Computed values

CuGeP3Si (Cc) / SOGGA11 (remark: doubtful: it includes the strain energy of another functional's geometry) / enthalpy of formation -0.2 eV atom⁻¹
CeORuSb (P4/nmm) / MS1 / enthalpy of formation -1.7 eV atom⁻¹
HgS2Sn (P3m1) / HSE06 / theoretical energy gap 0.6 eV
AsW (I41md) / HSE06 / cell volume per atom 16 Å³/atom
S2Se2SnZr (P3m1) / LDA / electron effective mass 0.40 m0
Ag2PbSnTe4 (Fmm2), on the lattice of Ag2SnGeTe4 / PBEsol / density of electronic states g(E) within roughly 0.2 eV on either side of the Fermi level 0.073 states/eV per atom
Al4Cu5Pt (P3m1), -3.6% biaxial strain in the (0001) plane / SevenNet-l3i5 (machine-learned potential) / cell volume per atom 13 Å³/atom
Al3Co2Fe2Si (P4/mmm), +1% uniaxial strain along [001] / PBEsol / magnetization M 0.0 Bohr magnetons per atom
ordered Hg0.375Mg0.625S0.875Se0.125 (P3m1) / PET-MAD-S 1.6 (machine-learned potential) / lowest zone-centre optic mode frequency (negative when imaginary) 17.58 cm⁻¹
SiSn (P3m1), -0.75% biaxial strain in the (0001) plane / HSE06 / theoretical energy gap 1.0 eV
C2N2Se4 (P21/c) / rVV10 / enthalpy of formation 0.4 eV atom⁻¹
CdHfSi2O7 (C2) / GW (G0W0 from HSE06) / photon energy at which the absorption coefficient reaches 10 μm⁻¹ 7.728 eV / reflectivity R(λ = 589 nm) 6.698 % / RI at 589 nm 1.698 / extinction coefficient k at 589 nm 0.000 / RI at 193 nm 1.910 / extinction coefficient k at 193 nm 0.000
ordered Hf0.25Zr0.75CoPtIn (P-43m), spins up-up-down-down / WC (remark: doubtful) / ΔE with respect to the parallel-spin start 3.774 meV per Co atom
TiAl3-type Pd3Ta, -0.5% biaxial strain in the (110) plane / BLYP / density of electronic states g(E) within roughly 0.2 eV on either side of the Fermi level 0.392 states/eV per atom / mean Fermi velocity ⟨vF⟩ 5.134 10⁵ m/s
CsS4TlY2 (P-6m2) / HSE06 / mass per unit volume 4.849 g/cm3 / average nearest-neighbour interatomic distance 2.910 Å / lattice constant a 4.048 Å / length of lattice vector c 15.53 Å / average distance from the S site to its 3 nearest neighbors 2.760 Å
InSb3Te4Y8 (R-3m) / MACE-MPA-0 (machine-learned potential) / compression modulus 54 GPa